DFT results

PBEsol gives a (001) film of Ir₄In₂CaGe₄ (about 13 Å thick (on the ordered crystal's own axes), with Sn for the outermost Ge) a near-Fermi-level density of states (DOS, window half-width ≈ 0.2 eV) of 0.416 states/eV per atom.